{"formula": "Ca6S5", "sg": "C2/m", "case": "(010) face, 6.0 Å film", "xc": "DFT-HSE06", "calculated lowest direct band-gap energy E_dir [eV]": 1.679}